Ir(111) (clean surface), surface Ir atom (bonded to 9 Ir, and to Hf of the adsorbate; level with the adsorbate-free surface's top heavy atom; one of 2 alike) beside the adsorbed product of the step HfCl4 → HfCl3* + Cl*, adsorbate coverage of 0.98 per nm² by r²SCAN+rVV10 (remark: the product may have lower forms) → shortest bond length Ir-Ir 2.65 Å, longest bond length Ir-Ir 2.78 Å, bond length Ir-Hf (to the adsorbate) 2.92 Å